First-principles data

Calculations on an O atom (bonded to 1 Al at 1.76 Å and 2 Zn at 1.91 to 1.95 Å; bonded to the added Al; 5.5 Å into the amorphous InGaZnO4 from the other interface) at Al on Ga's site with added H (charge +1; 6.3 Å into the amorphous InGaZnO4 from the interface) in a stack of a-SiO2 on a-InGaZnO4 (model 2) with PBEsol ΔSCF on HSE06 geometries (remark: atoms' shifts narrowly missed their lab check; one small model of the interface; includes a wider rearrangement of the stack) yield an O 1s core-level shift with respect to the mean binding energy in the interior of a-InGaZnO4 without the defect of 0.26 eV, a ΔE_init(O 1s) relative to the mean binding energy inside defect-free a-InGaZnO4 of -0.05 eV and a final-state relaxation component of the oxygen 1s photoemission shift from the average line inside the amorphous InGaZnO4 before the defect is introduced of 0.31 eV.
With PBEsol ΔSCF on HSE06 geometries, we obtain for an O atom (bonded to 1 Ga at 1.81 Å, 1 In at 2.06 Å and 1 Zn at 2.08 Å; 4.4 Å from the defect's centre; 4.9 Å into the amorphous InGaZnO4 from the interface) at a Ga vacancy with added 2 H (charge +1; 2.0 Å into the amorphous InGaZnO4 from the interface) in a stack of amorphous Al2O3 on amorphous InGaZnO4 (remark: atoms' shifts narrowly missed their lab check; one small model of the interface; includes a wider rearrangement of the stack) an O 1s core-level shift with respect to the mean binding energy in the interior of a-InGaZnO4 without the defect of -0.20 eV, a ΔE_init(O 1s) relative to the mean binding energy inside defect-free a-InGaZnO4 of -0.39 eV and a final-state relaxation component of the oxygen 1s photoemission shift from the average line inside the amorphous InGaZnO4 before the defect is introduced of 0.19 eV.
Calculations on an O atom (of a hydroxyl; neighbours Ga at 1.95 Å (which has 5 O), Ga at 2.18 Å (5 O); H at 0.965 Å; 0.97 Å from the defect) at interstitial H (charge -1; as a hydroxyl; nearest metals Ga at 2.6 Å, Ga at 2.7 Å, Ga at 2.8 Å, Ga at 2.9 Å and Ga at 3.0 Å) in In-Ga-O in the amorphous phase (In:Ga at. ratio 1:5) with HSE06 ΔSCF on r²SCAN geometries (remark: a learned potential made the glass; metals trap two of the electrons, and in HSE06 such forms are almost never as stable as charge +1; includes a lasting rearrangement of the glass; without the cell's charged background, about 0.2 eV higher per unit of positive charge) yield an O 1s core-level binding energy shift relative to the O average in the defect-free film of 0.31 eV.
With HSE06 ΔSCF on r²SCAN geometries, we obtain for an O atom (neighbours Ga at 1.77 Å (which has 4 O), Ga at 1.78 Å (4 O); 1.89 Å from the defect) at an O vacancy (charge +2; the missing O was bonded to 3 Ga; nearest metals Ga at 2.4 Å, Ga at 2.7 Å, Ga at 2.8 Å, Ga at 3.0 Å and Ga at 3.0 Å) in amorphous-phase Ga2O3 (remark: not checked against measurements; a learned potential made the glass; without the cell's charged background, about 0.2 eV higher per unit of positive charge) an O 1s core-level binding energy shift relative to the O average in the defect-free film of -1.19 eV.
Calculations on a Ge–Ti defect pair (Ge_Zr–Ti_Zr) in monoclinic zirconium dioxide (charge 0, atom: O with 1 Ge at 1.89 Å and 2 Zr at 2.20 to 2.23 Å, 1.9 Å from the defect) with r²SCAN ΔSCF (remark: such values missed their lab check) yield an O 1s XPS chemical shift vs. the equivalent site in the defect-free crystal of -0.09 eV, an O 1s binding energy minus its site-averaged value in the defect-free lattice of 0.13 eV, an initial-state term of ΔE_B(O 1s) (defective minus perfect crystal, same site) of 0.02 eV and a screening contribution to the O 1s binding-energy shift with respect to the corresponding site in the pristine crystal of -0.11 eV.
Calculations on an O atom (bonded to 2 Zn at 1.97 to 2.09 Å and 1 In at 2.18 Å; 3.8 Å from the defect's centre; 6.9 Å into the amorphous InGaZn4O7 from the interface) at N on O's site with added H (charge 0; 6.8 Å into the amorphous InGaZn4O7 from the interface) in a stack of amorphous Al2O3 film on amorphous InGaZn4O7 with HSE06 ΔSCF (remark: atoms' shifts narrowly missed their lab check; one small model of the interface; includes a wider rearrangement of the stack) yield an O 1s core-level shift with respect to the mean binding energy in the interior of a-InGaZn4O7 without the defect of -0.70 eV.
With PBEsol ΔSCF on HSE06 geometries, we obtain for an O atom (bonded to 4 La at 2.25 to 3.14 Å; 6.3 Å from the defect's centre; 4.9 Å into the amorphous La2O3 from the other interface) at an O vacancy (charge +1; spin moment 1 μB; 3.5 Å into the amorphous La2O3 from the interface) in a stack of amorphous La2O3 film on amorphous HfO2 (remark: atoms' shifts narrowly missed their lab check; one small model of the interface; the mean of any spin-split line) an O 1s core-level shift with respect to the mean binding energy in the interior of a-La2O3 without the defect of -0.11 eV.
Calculations on an O atom (neighbours Ga at 1.90 Å (which has 5 O), Ga at 1.91 Å (5 O), In at 2.15 Å (5 O)) in amorphous In-Ga oxide (In:Ga = 1:2) (defect-free, quenched sample 5) with HSE06 ΔSCF on r²SCAN geometries (remark: not checked against measurements; a learned potential made the glass) yield an O 1s core-level binding energy shift relative to the O average in the defect-free film of -0.68 eV.
With r²SCAN ΔSCF, we obtain for an O atom (neighbours Zn at 1.88 Å (which has 5 O), Zn at 1.90 Å (4 O), In at 2.05 Å (5 O)) in In-Zn-O in the amorphous phase (In:Zn at. ratio 2:1) (pristine, quenched model 8) (remark: not checked against measurements; a learned potential made the glass) an O 1s core-level binding energy shift relative to the O average in the defect-free film of -0.64 eV.
With r²SCAN ΔSCF, we obtain for an O atom (of a hydroxyl; neighbours Ga at 1.89 Å (which has 4 O), Ga at 1.90 Å (4 O); H at 0.991 Å; 0.99 Å from the defect) at interstitial H (charge +1; as a hydroxyl; nearest metals Ga at 2.4 Å, Ga at 2.5 Å, Ga at 2.7 Å, Ga at 3.1 Å and Ga at 3.4 Å) in Ga-Zn-O in the amorphous phase (Ga:Zn at. ratio 5:1) (remark: a learned potential made the glass; includes a lasting rearrangement of the glass; without the cell's charged background, about 0.2 eV higher per unit of positive charge) an O 1s core-level binding energy shift relative to the O average in the defect-free film of 1.87 eV.
Calculations on an O atom (bonded to 4 Hf at 2.04 to 2.56 Å; 3.2 Å from the defect's centre; 4.5 Å into the amorphous HfO2 from the electrode's outer plane) at F on O's site (1.8 Å into the amorphous HfO2 from the electrode's outer plane) in a stack of amorphous HfO2 between Ti3AlC(001) electrodes with PBEsol ΔSCF on r²SCAN geometries (remark: atoms' shifts narrowly missed their lab check; one small model of the interface; the stack's own moments are left out) yield a defect-induced shift in the O 1s binding energy of the same atom of 0.15 eV, an O 1s initial-state shift referenced to the same atom without the defect of 0.21 eV and a contribution of final-state screening to the oxygen 1s XPS shift compared with the same atom without the defect of -0.06 eV.
With PBEsol ΔSCF on r²SCAN geometries, we obtain for a Hf–vacancy defect pair (Hf_La–Va_O) in hexagonal lanthana (No. 164) (charge +1, on the O site with 6 La at 2.73 Å, atom: O with 1 Hf at 2.20 Å, 4 La at 2.67 to 2.79 Å and 2 O at 2.75 to 2.78 Å, 2.2 Å from the defect) (remark: such values missed their lab check) an O 1s XPS chemical shift vs. the equivalent site in the defect-free crystal of 0.26 eV and an O 1s binding energy minus its site-averaged value in the defect-free lattice of 0.00 eV.
Calculations on an O atom (of a hydroxyl; neighbours Ga at 1.88 Å (which has 5 O), Zn at 2.12 Å (4 O); H at 0.970 Å; 0.97 Å from the defect) at interstitial H (charge +1; as a hydroxyl; nearest metals Ga at 2.4 Å, Zn at 2.7 Å, Ga at 2.8 Å, Zn at 2.8 Å and Ga at 3.4 Å) in Ga-Zn-O in the amorphous phase (Ga:Zn at. ratio 1:1) with LAK ΔSCF on r²SCAN geometries (remark: a learned potential made the glass; without the cell's charged background, about 0.2 eV higher per unit of positive charge) yield an O 1s core-level binding energy shift relative to the O average in the defect-free film of 1.83 eV.
With HSE06 ΔSCF, we obtain for an O atom (bonded to 3 Zr at 2.04 to 2.09 Å; 2.3 Å from the defect's centre; 4.2 Å into the amorphous ZrO2 from the interface) at interstitial H (charge -1; 2.0 Å into the amorphous ZrO2 from the interface) in a stack of amorphous ZrO2 on amorphous Al2O3 (remark: atoms' shifts narrowly missed their lab check; one small model of the interface) an O 1s core-level shift with respect to the mean binding energy in the interior of a-ZrO2 without the defect of -0.54 eV.
Calculations on an O atom (of a hydroxyl; neighbours In at 2.16 Å (which has 5 O), In at 2.29 Å (6 O), In at 2.46 Å (6 O); H at 0.972 Å; 0.97 Å from the defect) at interstitial H (charge +1; as a hydroxyl; nearest metals In at 2.7 Å, In at 2.7 Å, In at 2.7 Å, In at 3.2 Å and In at 3.2 Å) in amorphous 10:1:1 indium-gallium-zinc oxide with LAK ΔSCF on r²SCAN geometries (remark: a learned potential made the glass; the structure isn't a minimum in HSE06; without the cell's charged background, about 0.2 eV higher per unit of positive charge) yield an O 1s core-level binding energy shift relative to the O average in the defect-free film of 1.76 eV.
Calculations on an O atom (of a hydroxyl; neighbours Ga at 1.85 Å (which has 4 O), Ga at 2.10 Å (5 O), In at 2.37 Å (5 O); H at 1.014 Å; 1.01 Å from the defect) at interstitial H (charge -1; as a hydroxyl; nearest metals Ga at 2.2 Å, Ga at 2.7 Å, Ga at 2.7 Å, Ga at 2.8 Å and In at 3.0 Å) in amorphous 1:4:1 indium-gallium-zinc oxide with LAK ΔSCF on r²SCAN geometries (remark: a learned potential made the glass; metals trap two of the electrons, and in HSE06 such forms are almost never as stable as charge +1; includes a lasting rearrangement of the glass; without the cell's charged background, about 0.2 eV higher per unit of positive charge) yield an O 1s core-level binding energy shift relative to the O average in the defect-free film of 0.60 eV.
Calculations on an O atom (neighbours Ga at 1.91 Å (which has 4 O), Ga at 1.97 Å (5 O), In at 2.11 Å (5 O)) in In-Ga-O in the amorphous phase (In:Ga at. ratio 1:1) (pristine, quenched model 7) with r²SCAN ΔSCF (remark: not checked against measurements; a learned potential made the glass) yield an O 1s core-level binding energy shift relative to the O average in the defect-free film of -0.37 eV.
With PBEsol ΔSCF on r²SCAN geometries, we obtain for an O atom (bonded to 1 Ti at 1.87 Å and 2 Hf at 2.07 to 2.27 Å; 2.0 Å from the defect's centre; 2.1 Å into the monoclinic HfO2(010) from the electrode's outer plane) at a Ti vacancy (in the electrode's outer plane) in a stack of monoclinic HfO2(010) sandwiched between TiN(001) electrodes with an excess of 3.7 O atoms/nm² (remark: atoms' shifts narrowly missed their lab check; one small model of the interface; includes a wider rearrangement of the stack; atoms move off their sites; the shift's zero is unsure by a few tenths of an eV) a ΔE_B(O 1s) with respect to the mean E_B 3 to 5.5 Å from the metal in monoclinic HfO2(010) without the defect of -0.03 eV, an initial-state contribution to the O 1s core-level shift relative to the average line 3 to 5.5 Å from the metal in defect-free monoclinic HfO2(010) of 0.36 eV and a final-state contribution to the O 1s core-level shift relative to the average line 3 to 5.5 Å from the metal in defect-free monoclinic HfO2(010) of -0.39 eV.
With HSE06 ΔSCF, we obtain for an O atom (bonded to 2 Ga at 1.85 to 1.89 Å and 1 Zn at 2.05 Å; 4.7 Å from the defect's centre; 1.0 Å into the amorphous InGa3Zn2O8 from the interface) at N on O's site with added H (charge 0; 1.0 Å into the amorphous InGa3Zn2O8 from the interface) in a stack of amorphous Al2O3 film on amorphous InGa3Zn2O8 (remark: atoms' shifts narrowly missed their lab check; one small model of the interface) an O 1s core-level shift with respect to the mean binding energy in the interior of a-InGa3Zn2O8 without the defect of -0.20 eV.
With HSE06 ΔSCF on r²SCAN geometries, we obtain for a hydroxyl's O at an O vacancy holding two H (charge +2) in amorphous 3:2:1 indium-gallium-zinc oxide (remark: a learned potential made the glass; without the cell's charged background, about 0.2 eV higher per unit of positive charge) an O 1s core-level shift (CLS) averaged over 8 sites and referenced to the mean O binding energy in the defect-free film of 1.68 eV, an O 1s core-level binding energy shift relative to the O average in the defect-free film (minimum over 8 sites) of 1.00 eV, an O 1s core-level shift (CLS) from the mean O 1s BE of the defect-free film, maximum across 8 sites of 2.03 eV, a site-averaged oxygen 1s core-electron binding energy shift (ΔCEBE) for the 3 sites bonded to 2 indium and 1 gallium atoms, relative to the oxygen mean in the defect-free film of 1.62 eV and a site-averaged oxygen 1s core-electron binding energy shift (ΔCEBE) for the 4 sites bonded to 1 indium and 1 gallium atoms, relative to the oxygen mean in the defect-free film of 1.89 eV.
Calculations on the O atom (of those within 4 Å) whose 1s level changes most at an O vacancy (charge 0) in Ga-Zn-O in the amorphous phase (Ga:Zn at. ratio 2:1) with LAK ΔSCF on r²SCAN geometries (remark: not checked against measurements; a learned potential made the glass; some sites include a lasting rearrangement of the glass) yield a site-averaged oxygen 1s core-electron binding energy shift (ΔCEBE) for the 3 sites bonded to 1 gallium and 3 zinc atoms, relative to the oxygen mean in the defect-free film of 0.07 eV.
With PBEsol ΔSCF on r²SCAN+rVV10 geometries, we obtain for an O atom (in C3H9O4Si; bonded to O and C; accepting an H bond from O) of the adsorbed product of the step O-SiMe2(OMe)* + O3 → O-SiMe(OMe)(OOOMe)* (earlier: SiMe2(OMe)2 binds at O-H and loses OMe as MeOH) on silanol-terminated SiO2 (α-cristobalite, (101) face) with 4.9 single ≡Si–OH sites per nm² (adsorbed at a surface density of 0.61 × 10¹⁴ per cm²) (remark: not checked against measurements; the product may have lower forms) an O 1s BE shift (reference: O attached to O in O3 vapor) of -1.83 eV.
Calculations on an O atom (bonded to C and Si, and to Cu of the surface; one of 2 alike) of intact adsorbed Si(nPr)(OMe)3 on clean Cu(111) (adsorbed at a surface density of 0.67 × 10¹⁴ per cm²) with PBEsol ΔSCF on r²SCAN+rVV10 geometries (remark: not checked against measurements) yield a core-level O 1s binding-energy shift (relative to O bonded to C and Si in gaseous Si(nPr)(OMe)3, after adding the adsorbate-free surface's work function) of -0.22 eV.
Calculations on an O atom (in AlHO; bonded to H and Al) of the adsorbed product of the step (O)2AlMe* + H2O → (O)2Al(OH)* + CH4 (earlier: AlMe3 monomer binds at O-H and loses Me as CH4, then the grafted group loses Me as CH4 to another O-H) on hydroxylated (0001) surface of α-Al2O3 with a bridging OH density of 15.3 nm⁻² (adsorbed at a surface density of 0.73 × 10¹⁴ per cm²) with PBEsol ΔSCF on r²SCAN+rVV10 geometries (remark: its lab check passed, but had no case like this; the product may have lower forms) yield an O 1s relative binding energy (substrate line set to zero) of 1.44 eV.